Computed values

## amorphous InGaZnO4 of low density (4.75 g/cm³), O atom (of a hydroxyl; neighbours Zn at 2.12 Å (which has 4 O), Zn at 2.13 Å (4 O), In at 2.21 Å (6 O); H at 0.996 Å; 1.0 Å from the defect) at interstitial H (charge +1; as a hydroxyl; nearest metals Zn at 2.5 Å, In at 2.6 Å, Zn at 2.6 Å, In at 2.8 Å and In at 3.0 Å), 1 eV broadening, energy scale calibrated to ZnO's measured peak
LAK with a full core hole on r²SCAN geometries results
remark: not checked against measurements; a learned potential made the glass
O K-edge σ_abs at peak 1 of 2: 1.40 Mb
cross section at the 2nd of 2 maxima in the O K-edge NEXAFS: 0.75 Mb